First-principles data

## cubic Y2O3 (space group Ia-3), Ge on Y's site next to Si on Y's site, charge -2, C1 symmetry, local vibrational mode: the 3rd highest of 3, mainly a stretch of O-Si
r²SCAN results
remark: its lab check passed, but had no case like this
harmonic frequency ω: 709 1/cm
wavenumber ν̃ in the harmonic approximation (Si-30 replacing Si-28 on the defect's Si site): 704 1/cm
harmonic wavenumber after ¹⁶O → ¹⁸O isotopic substitution of one oxygen atom 1.70 Å from the defect's silicon: 690 1/cm

## wurtzite zinc oxide, vacancy-S pair (V_O–S_O), charge 0, Cs symmetry, local vibrational mode: the 2nd highest of 3, in a phonon gap
PBEsol at r2SCAN's lattice results
remark: its lab check passed, but had no case like this
harmonic frequency ω: 341 1/cm

## diamond-cubic Ge (space group Fd-3m), N on Ge's site next to a vacancy of Ge, at the measured lattice, charge -3, C3v symmetry, local vibrational mode: the only one, 2-fold degenerate
GGA-PBEsol results
harmonic frequency calculated in the 64-atom host supercell with one k-point: 532 1/cm

## amorphous SiO2 slab bearing 4.1 OH per square nanometer of surface, band of the bend of CH bonded to two C and Hf (the 6th highest in wavenumber of 6 such; 3 modes per cell) at the reacting site after the step O-H* + (O)2Hf(C5H5)(NMe2)* → (O)3Hf(C5H5)* + HNMe2 (earlier: HfCp(NMe2)3 binds at O-H and loses NMe2 as HNMe2, then the grafted group loses NMe2 as HNMe2 to another O-H), simulation cell of 1.5 nm²
r2SCAN+rVV10 results
remark: such values missed their lab check in r2SCAN+rVV10; one small patch, and a learned potential made the glass; the product may have lower forms
harmonic vibrational frequency (intensity-weighted average): 835 1/cm
harmonic frequency with H replaced by D: 649 1/cm

## bare (0001) surface of α-Al2O3, band of the Al-O stretch of O bonded to three Al and Hf (mixed with the Hf-O stretch of O bonded to Al and Hf; symmetric Hf-O stretch of O bonded to three Al and Hf; one mode per cell) at the reacting site after the step HfCl3* → HfCl2* + Cl* (earlier: HfCl4 dissociates at its bond to Cl), simulation cell of 1.4 nm²
rev-vdW-DF2 results
remark: such values missed their lab check in r2SCAN+rVV10; other bonds also changed, which the equation doesn't show; the product may have lower forms
harmonic frequency ω: 734 1/cm

## clean (111) surface of iridium, band of the bend of CH bonded to two C, Ir and Pt (mixed with the rock of CH2 bonded to C and Ir; the 5th highest in wavenumber of 5 such; 3 modes per cell) at the reacting site after the step Pt(MeCp)Me3 → C9H15Pt* + H* (Pt(MeCp)Me3 dissociates at a C-H bond of the ring's methyl), simulation cell of 1.0 nm²
GGA-PBEsol results
remark: such values missed their lab check in r2SCAN+rVV10; the product may have lower forms
harmonic vibrational frequency (intensity-weighted average): 763 1/cm

## β-Si3N4(0001) with 6.0 NH2 and 6.0 NH per nm², band of the Hf-N stretch of NH2 bonded to Hf (mixed with the motion of the slab's own bonds; the higher in wavenumber of 2 such; one mode per cell) at the reacting site before the step N-HfCl(NH2)2* + NH3 → N-Hf(NH2)3* + HCl (earlier: HfCl4 binds at N-H and loses Cl as HCl, then NH3 replaces the grafted group's Cl with NH2, releasing HCl (twice)), 1.5 nm² cell
r2SCAN+rVV10 results
remark: such values missed their lab check in r2SCAN+rVV10; less sure, as it couples to atoms that were held
harmonic frequency ω: 544 1/cm

## Mo(110)-(2×1)-O with O in threefold hollows at half-monolayer coverage, band of the up-and-down vibration of H bonded to three Mo (mixed with the in-plane vibration of H bonded to three Mo; one mode per cell) at the reacting site after the step H2S → SH* + H* (H2S dissociates at a bond to H), simulation cell of 1.1 nm²
GGA-PBEsol results
remark: such values missed their lab check in r2SCAN+rVV10; the product may have lower forms
harmonic frequency ω: 1337 1/cm

## hydroxylated monoclinic HfO2(-111), with 2.3 terminal OH and 2.3 bridging OH per nm², band of the Hf-O stretch of OH bonded to Hf (mixed with the motion of the slab's own bonds; torsion of OH bonded to Hf; one mode per cell) at the reacting site before the step O-H* + ZrCl4 → O-ZrCl3* + HCl, 1.3 nm² cell
r2SCAN+rVV10 results
remark: such values missed their lab check in r2SCAN+rVV10; less sure, as it couples to atoms that were held
harmonic frequency ω: 539 1/cm

## AlN(10-10) with OH and H coadsorbed one per site on all first-layer Al and N atoms respectively, band of the symmetric C-H stretch of CH3 bonded to N (5 modes per cell) at the reacting site after the step O-H* + Hf(NMe2)4 → O-Hf(NMe2)3* + HNMe2, simulation cell of 0.9 nm²
r2SCAN+rVV10 results
remark: noisy force constants; the product may have lower forms
harmonic vibrational frequency (intensity-weighted average): 2906 1/cm
anharmonic wavenumber ν̃_anh (Morse approximation): 2771 1/cm
harmonic frequency with H replaced by D: 2089 1/cm

## CuAu-type As2GaIn, Te-Be pair (Te_As–Be_Ga), In and Ga in alternate (001) planes (the real alloy is mostly random), charge 0, Cs symmetry, local vibrational mode: the highest of 3, mainly a stretch of As-Be
r²SCAN results
harmonic frequency ω: 465 1/cm
harmonic frequency calculated in the 64-atom host supercell with one k-point: 478 1/cm

## Cu2O (cuprous oxide) (space group Pn-3m, No. 224), vacancy-N pair (V_O–N_O), charge -1, Cs but nearly C3v symmetry, local vibrational mode: the 3rd highest of 3
r²SCAN results
remark: its lab check passed, but had no case like this; the structure may be metastable in r2SCAN
harmonic frequency ω: 690 1/cm
harmonic frequency ω with nitrogen-15 substituted for the defect's nitrogen-14 atom: 673 1/cm

## adsorbate-free InP(110), band of the In-O stretch of O bonded to In and Mo (one mode per cell) at the reacting site after the step MoO2Cl2 → MoO2Cl* + Cl*, simulation cell of 1.5 nm²
r2SCAN+rVV10 results
remark: the product may have lower forms
harmonic frequency ω: 329 1/cm

## otherwise H-covered Si(111), band of the antisymmetric deformation of SiH3 bonded to Si (4 modes per cell) at the reacting site after the step Si2H6(g) → SiH3* + SiH3* (at two neighbouring top atoms (bare Si and bare Si)), 1.2 nm² cell
r2SCAN+rVV10 results
remark: the product may have lower forms
harmonic vibrational frequency (intensity-weighted average): 933 1/cm
harmonic frequency with H replaced by D: 669 1/cm

## zinc-blende gallium arsenide, vacancy-C pair (V_As–C_As), charge 0, C1 symmetry, local vibrational mode: the highest of 3, mainly a stretch of Ga-C
r²SCAN results
harmonic frequency ω: 616 1/cm
harmonic frequency calculated in the 64-atom host supercell with one k-point: 627 1/cm
harmonic frequency with ¹³C substituted for ¹²C at the defect C atom: 593 1/cm

## bare Ru(0001), band of the bend of CH bonded to two C and Ru (mixed with the C-C stretch of CH bonded to two C and Ru; the highest in wavenumber of 7 such; one mode per cell) at the reacting site after the step C5H5* → C5H4* + H* (earlier: Cp is adsorbed alone), 1.0 nm² cell
rev-vdW-DF2 results
remark: such values missed their lab check in r2SCAN+rVV10; the product may have lower forms
harmonic frequency ω: 1290 1/cm

## amorphous InGaZnO4 slab bearing 6.9 OH per square nanometer of surface, band of the O-H stretch of weakly hydrogen-bonded OH bonded to Ga and In (one mode per cell) at the reacting site before the step O-Si(SiCl3)Cl2* + H2O → O-Si(SiCl3)Cl(OH)* + HCl (earlier: Si2Cl6 binds at O-H and loses Cl as HCl; SiCl3 = trichlorosilyl), simulation cell of 1.2 nm²
rev-vdW-DF2 results
remark: such values missed their lab check in r2SCAN+rVV10; one small patch, and a learned potential made the glass
harmonic frequency ω: 3583 1/cm

## clean (111) surface of silver, band of the antisymmetric Si-C stretch of CH3 bonded to Si (mixed with the rock of CH3 bonded to Si; one mode per cell) at the reacting site after the step SiMe3(NMe2) → SiMe3* + NMe2*, simulation cell of 1.2 nm²
r2SCAN+rVV10 results
remark: such values missed their lab check in r2SCAN+rVV10; the product may have lower forms
harmonic frequency ω: 670 1/cm

## 4H-SiC (space group P63mc), B on Si's site next to B on Si's site, 4H polytype, charge 0, C1 symmetry, local vibrational mode: the highest of 4, mainly a stretch of C-B
HSE06 at r2SCAN's lattice results
remark: may lie within the host's longitudinal optical band
harmonic frequency ω: 1010 1/cm

## monoclinic zirconia, Y-N pair (Y_Zr–N_O), charge +4, at a 3-fold site of O, C1 symmetry, local vibrational mode: the 2nd highest of 3, mainly a stretch of O-N
PBEsol at r2SCAN's lattice results
remark: its lab check passed, but had no case like this; the structure may be metastable in r2SCAN
harmonic frequency ω: 1199 1/cm

## α-gallium nitride, antisite N on the Ga sublattice, charge +3, Cs symmetry, local vibrational mode: the 4th highest of 6, mostly of atoms other than the defect's N, in a phonon gap
r²SCAN results
remark: its lab check passed, but had no case like this
harmonic frequency ω: 473 1/cm

## rock-salt magnesium oxide, Sc-B pair (Sc_Mg–B_Mg), charge +1, Cs symmetry, local vibrational mode: the 2nd highest of 3
HSE06 at r2SCAN's lattice results
remark: its lab check passed, but had no case like this
harmonic frequency ω: 807 1/cm